LAK run on InMnBr3 in R3m, #160 (remark: not the ground state) finished: net spin moment = 1.00 Bohr magnetons per atom
PBE+U run on KLaV2O7 in P4/mmm, #123 finished: net spin moment = 0.00 Bohr magnetons per atom
r2SCAN run on K3Co2O4 in Cmcm, #63 finished: net spin moment = 0.33 Bohr magnetons per atom
PBE+U run on barium nickel vanadate (BaNi2V2O8) in R-3, #148 finished: net spin moment = 0.00 Bohr magnetons per atom